First-principles data

compound & system & theory & result \\
\hline
isolated neutral V–Zn diatomic system & lowest-energy electronic state found & scalar-relativistic r2SCAN & HOMO level at 1.2 Å separation -3.89 eV; HOMO level at 1.3 Å separation -3.85 eV; HOMO level at 1.4 Å separation -3.80 eV; HOMO level at 1.5 Å separation -3.75 eV; HOMO level at 1.6 Å separation -3.48 eV; HOMO level at 1.8 Å separation -3.20 eV \\
an isolated pair of neutral S and Ir atoms & lowest electronic state found & scalar-relativistic r2SCAN & HOMO level at 1.3 Å separation -4.49 eV; HOMO level at 1.4 Å separation -4.53 eV; HOMO level at 1.5 Å separation -4.67 eV; HOMO level at 1.6 Å separation -4.87 eV; HOMO level at 1.8 Å separation -5.73 eV; HOMO level at 2 Å separation -5.97 eV \\
isolated neutral Sc–La diatomic system & lowest-energy electronic state found & scalar-relativistic r2SCAN & HOMO level at 2.2 Å separation -2.95 eV; HOMO level at 2.4 Å separation -3.02 eV \\
isolated neutral F–As diatomic system & lowest-energy electronic state found & scalar-relativistic r2SCAN & HOMO level at 1 Å separation -4.14 eV; HOMO level at 1.1 Å separation -4.30 eV; HOMO level at 1.2 Å separation -4.52 eV; HOMO level at 1.3 Å separation -4.78 eV; HOMO level at 1.4 Å separation -5.05 eV; HOMO level at 1.5 Å separation -5.33 eV \\
an isolated pair of neutral Ar atoms & lowest electronic state found & scalar-relativistic r2SCAN & HOMO level at 0.15 Å separation -5.18 eV; HOMO level at 0.2 Å separation -5.01 eV; HOMO level at 0.25 Å separation -3.66 eV; HOMO level at 0.3 Å separation -2.26 eV; HOMO level at 0.35 Å separation -2.55 eV; HOMO level at 0.4 Å separation -1.30 eV \\
isolated neutral N–Au diatomic system & lowest-energy electronic state found & scalar-relativistic r2SCAN & HOMO level at 0.5 Å separation -4.76 eV; HOMO level at 0.6 Å separation -5.37 eV; HOMO level at 0.7 Å separation -4.98 eV; HOMO level at 0.8 Å separation -4.81 eV; HOMO level at 0.9 Å separation -4.75 eV; HOMO level at 1 Å separation -4.79 eV \\
an isolated pair of neutral Ca and W atoms & lowest electronic state found & scalar-relativistic r2SCAN & HOMO level at 1.3 Å separation -3.59 eV; HOMO level at 1.4 Å separation -3.67 eV; HOMO level at 1.5 Å separation -3.52 eV; HOMO level at 1.6 Å separation -3.46 eV; HOMO level at 1.8 Å separation -3.16 eV; HOMO level at 2 Å separation -3.28 eV \\
isolated neutral Mg–Sb diatomic system & lowest-energy electronic state found & scalar-relativistic r2SCAN & HOMO level at 0.6 Å separation -2.75 eV; HOMO level at 0.7 Å separation -4.84 eV; HOMO level at 0.8 Å separation -6.28 eV; HOMO level at 0.9 Å separation -6.24 eV; HOMO level at 1 Å separation -6.29 eV; HOMO level at 1.1 Å separation -6.04 eV \\
isolated neutral H–Cd diatomic system & lowest-energy electronic state found & scalar-relativistic r2SCAN & HOMO level at 0.25 Å separation -3.17 eV; HOMO level at 0.3 Å separation -3.21 eV; HOMO level at 0.35 Å separation -3.24 eV; HOMO level at 0.4 Å separation -3.27 eV; HOMO level at 0.45 Å separation -3.28 eV; HOMO level at 0.5 Å separation -3.29 eV \\
isolated neutral Mo–W diatomic system & lowest-energy electronic state found & scalar-relativistic r2SCAN & HOMO level at 1.4 Å separation -3.80 eV; HOMO level at 1.5 Å separation -3.97 eV; HOMO level at 1.6 Å separation -4.20 eV; HOMO level at 1.8 Å separation -4.61 eV; HOMO level at 2 Å separation -4.28 eV \\
isolated neutral B–Au diatomic system & lowest-energy electronic state found & scalar-relativistic r2SCAN & HOMO level at 0.5 Å separation -4.89 eV; HOMO level at 0.6 Å separation -4.88 eV; HOMO level at 0.7 Å separation -3.73 eV; HOMO level at 0.8 Å separation -4.69 eV; HOMO level at 0.9 Å separation -4.73 eV; HOMO level at 1 Å separation -4.84 eV \\
an isolated pair of neutral Zr and Os atoms & lowest electronic state found & scalar-relativistic r2SCAN & HOMO level at 0.8 Å separation -2.99 eV; HOMO level at 0.9 Å separation -3.28 eV; HOMO level at 1 Å separation -3.39 eV; HOMO level at 1.1 Å separation -3.39 eV; HOMO level at 1.2 Å separation -3.37 eV; HOMO level at 1.3 Å separation -3.41 eV \\
isolated neutral Be–Rh diatomic system & lowest-energy electronic state found & scalar-relativistic r2SCAN & HOMO level at 0.125 Å separation -3.15 eV; HOMO level at 0.15 Å separation -3.15 eV; HOMO level at 0.2 Å separation -3.18 eV; HOMO level at 0.25 Å separation -3.31 eV; HOMO level at 0.3 Å separation -3.49 eV; HOMO level at 0.35 Å separation -3.53 eV \\
isolated neutral Nb–Hf diatomic system & lowest-energy electronic state found & scalar-relativistic r2SCAN & HOMO level at 1.4 Å separation -3.33 eV; HOMO level at 1.5 Å separation -2.88 eV; HOMO level at 1.6 Å separation -2.60 eV; HOMO level at 1.8 Å separation -3.72 eV; HOMO level at 2 Å separation -3.49 eV; HOMO level at 2.2 Å separation -3.27 eV \\
isolated neutral B–Sr diatomic system & lowest-energy electronic state found & scalar-relativistic r2SCAN & HOMO level at 1.5 Å separation -3.12 eV; HOMO level at 1.6 Å separation -2.80 eV; HOMO level at 1.8 Å separation -2.98 eV; HOMO level at 2 Å separation -3.23 eV; HOMO level at 2.2 Å separation -3.46 eV \\
an isolated pair of neutral Ga and Zr atoms & lowest electronic state found & scalar-relativistic r2SCAN & HOMO level at 1.3 Å separation -3.61 eV; HOMO level at 1.4 Å separation -3.34 eV; HOMO level at 1.5 Å separation -3.13 eV; HOMO level at 1.6 Å separation -3.86 eV; HOMO level at 1.8 Å separation -3.93 eV; HOMO level at 2 Å separation -3.93 eV \\